Computed values

compound	space group	system	method	remark	result
polar dissociation of an isolated Ru(CO)$_4$(N$_2$) molecule to Ru(CO)$_3$(N$_2$)⁻ and CO⁺ by electron impact	-	-	r2SCAN-D4//ωB97X-D3(BJ)	not checked against measurements	E$_{th}$ (thermochemical, 0 K) 13.29 eV
α-cristobalite SiO$_2$(101) surface with 4.9 single silanol groups per nm²	-	C atom (in C7H9O2Si; bonded to 3 H and O) of the adsorbed product of the step O-SiPh(OMe)2* + H2O → O-SiPh(OH)(OMe)* + MeOH (earlier: SiPh(OMe)3 binds at O-H and loses OMe as MeOH), at a coverage of 0.61/nm²	HSE06 ΔSCF on r2SCAN+rVV10 geometries	its lab check passed, but had no case like this; the product may have lower forms	C 1s XPS binding energy referred to the vacuum level of the surface before adsorption and calibrated to a single measured peak 292.02 eV
an O vacancy with added N near the interface of amorphous HfO2 on amorphous InGaZn4O7	-	1.0 Å into the amorphous HfO2 from interface 1	HISS	one site in one model; shallow levels aren't counted; a nearby site is lower; a lower state of another sort isn't counted; includes a wider rearrangement of the stack	most stable defect charge state with the Fermi energy at the amorphous InGaZn$_4$O$_7$ valence-band edge 3 e; stable defect charge for the Fermi level at the bottom of the conduction band of amorphous InGaZn$_4$O$_7$ -1 e
gaseous Fe(C4H6)(CO)	-	name: (butadiene)(carbonyl)iron	r2SCAN-D4//ωB97X-D3(BJ)	not checked against measurements	VIE 7.33 eV; adiabatic IE 6.93 eV; vertical EA 0.52 eV; anion VDE 1.65 eV
tetragonal Be$_2$Ta$_3$	P4/mbm	at the r2SCAN equilibrium geometry	HSE06	-	average Fermi velocity 5.36 ×10⁵ m/s
amorphous InGaO_x (In/Ga = 1/1)	-	Ga atom (bonded to 4 O at 1.80 to 1.89 Å), pristine, quenched model 3	HSE06 on r2SCAN geometries	such values missed their lab check; a learned potential made the glass	gallium-71 quadrupolar coupling C_Q -18.6 MHz
helium–argon neutral-atom pair in isolation	-	lowest-energy state found, μ > 0 for Ar(δ+) polarity	scalar-relativistic r2SCAN	-	μ at 2 Å separation -0.17 D; μ at 2.2 Å separation -0.11 D; μ at 2.4 Å separation -0.07 D; μ at 2.6 Å separation -0.04 D; μ at 2.8 Å separation -0.03 D
gas-phase reaction AlH2(OEt) → AlH3 + MeCHO	-	-	transition-state theory on PBE0-D3(BJ)	not checked against measurements; the saddle lies below the separated products	log10 of the high-pressure-limit rate constant in s⁻¹ at 200 °C -5.0; log10 of the high-pressure-limit rate constant in s⁻¹ at 300 °C -1.1; log10 of the high-pressure-limit rate constant in s⁻¹ at 400 °C 1.7